We ran PET-OMat-S (machine-learned potential) on Pt3Au2Cu4 [C2/m, No. 12] and found that its modulus of rigidity (Hill average) is 47.59 GPa, its Young's modulus E in the Hill approximation is 130.7 GPa, its νH is 0.373, its longitudinal wave velocity of the polycrystalline aggregate is 3.875 km s⁻¹, its vt (polycrystal) is 1.743 km s⁻¹ and its elastic Debye temperature θD is 239.8 K.

We ran r2SCAN on Cu4Hg2Si2Te3S5 [Pm, No. 6] and found that its volume is 22 Å³ per atom.

When a neutral P antisite on the In site (PIn) in InGa3P3As [Amm2, No. 38] (32-atom cell, from the pure elements) is calculated with r2SCAN+D4, the defect formation enthalpy ΔHf is 2.7 eV.

When the ZrAu2Al (110) surface [Fm-3m, No. 225] (9.3 Å film) is calculated with HSEsol (remark: doubtful: it includes the strain energy of another functional's geometry), the surface energy σ is 1.6 J m⁻².